1. shorted capacitor of wurtzite Al0.67Sc0.33N (0001) on Mo(110) and under Ru(0001), 8 cation planes thick, ordered alloy with zigzag chains of the rarer cation, bcc Mo and hcp Ru strained to fit the film, abrupt single-domain model, polarized away from the top interface, at the interface that the polarization points toward: r2SCAN+rVV10 (remark: not checked against measurements) areal density of N(film)–Mo(electrode) contacts 1.2 per nm², closest N(film)···Mo(electrode) contact 2.58 angstrom, average N(film)–Mo(electrode) bond length 2.58 angstrom, areal density of Al(film)–Mo(electrode) contacts 19.3 per nm², closest Al(film)···Mo(electrode) contact 2.74 angstrom, average Al(film)–Mo(electrode) bond length 3.00 angstrom
2. gaseous GaH, name: gallium monohydride: binary-encounter-Bethe (BEB) theory on G0W0 levels//ωB97X-D3(BJ) (remark: not checked against measurements) Maxwellian-averaged ionization rate coefficient at an electron temperature of 2 eV 4.6e-16 m³/s, Maxwellian-averaged ionization rate coefficient at an electron temperature of 3 eV 2.5e-15 m³/s, Maxwellian-averaged ionization rate coefficient at an electron temperature of 5 eV 1.1e-14 m³/s, Maxwellian-averaged ionization rate coefficient at an electron temperature of 10 eV 4.3e-14 m³/s
3. baddeleyite-type hafnium oxide, Ti atom occupying a Hf lattice site adjacent to an In atom occupying a Hf lattice site, charge -1, atom: In with 7 O at 2.11 to 2.40 Å, part of the defect: DFT-r2SCAN ground-state Bader charge of In 2.01 e
4. hydroxylated cubic bixbyite In2O3(111) (3.4 bridging OH/nm²), S atom (in SH; bonded to H, and to 2 In of the surface) of the adsorbed product of the step OH* + H2S → SH* + H2O, adsorption density 0.56 nm⁻²: r2SCAN+rVV10 (remark: the product may have lower forms) S-H bond distance 1.34 angstrom, shortest S–In bond length to the surface 2.68 angstrom, longest S–In bond length to the surface 2.73 angstrom, height z (z = 0 at the top heavy atom of the adsorbate-free surface) 0.6 angstrom
5. H2 on the Rh(111) surface at a hexafluoroacetylacetonate precoverage of 1.9 nm⁻², 1.57 nm² cell, hfac: hexafluoroacetylacetonate: rev-vdW-DF2 (remark: this method missed its lab check on clean surfaces; it may split as it lands; the clean surface's cell may differ in width) change in adsorbate binding energy from the clean surface (positive = weakened, negative = strengthened) 0.03 eV
6. Cu [Fm-3m], randomly placed Ag atoms on Cu sites, 25.0 per 100 lattice sites: DFT-PBEsol minimum interatomic distance r_min for Ag-Ag pairs 2.62 angstrom, smallest separation between any silver atom and its nearest copper neighbour 2.52 angstrom, minimum interatomic distance r_min for Cu-Cu pairs 2.42 angstrom
7. CH3N(CH2)CH2(ads) → CH3N(CH)CH2(ads) + H(ads) on the Pt(111) surface: r2SCAN+rVV10//rev-vdW-DF2 (remark: not checked against measurements) reaction energy with each species adsorbed separately -0.10 eV
8. indium phosphide, Al interstitial defect, defect charge +2, spin magnetic moment 1 μB: DFT-HSE06 Al self-force constant (same in all directions) 7.2 eV/Å²
9. an SnS-type monolayer of PbSnSeTe (Sn and Te above, Pb and Se below), relaxed from a polar start: DFT-r2SCAN (remark: not checked against measurements) lattice constant along the armchair direction 4.541 angstrom, zigzag lattice constant 4.451 angstrom, thickness measured from the bottom atomic plane to the top atomic plane 2.96 angstrom, polar metal displacement (armchair direction) 0.212 angstrom, in-plane electric polarisation (P_2D) 181 pC/m, electrostatic potential difference (top vacuum minus bottom vacuum) -0.546 V
10. reaction Ti(NH3)Cp2* → Ti(NH2)Cp2* + H* on N/Ti-terminated TiN(100): rev-vdW-DF2 (remark: this method puts whole depositions too far uphill) reaction energy with each species adsorbed separately -0.70 eV
11. amorphous In-Ga-Zn oxide (In:Ga:Zn = 3:1:1), O atom (bonded to 3 In; 3.86 Å from the defect) at interstitial H (charge +1; as a hydroxyl; nearest metals In at 2.5 Å, Ga at 2.6 Å, In at 2.7 Å, In at 2.7 Å and In at 2.7 Å): HSE06 on r2SCAN geometries (remark: such values missed their lab check; a learned potential made the glass) ¹⁷O quadrupolar coupling constant C_Q 5.69 MHz
12. aqueous conversion of [Cu(C5H7O2)2(H2O)2] (octahedral, doublet, ligand bound by 4 carbonyl O) to [Cu(C5H7O2)2(H2O)] (square pyramidal, doublet, ligand bound by 4 carbonyl O), balanced by liquid water; ligand, in any protonation state: acetylacetonate: r2SCAN-D4/SMD//B3LYP-D4 with no outer waters (remark: not checked against measurements) ΔG⦵ at 25 °C -7.7 kJ/mol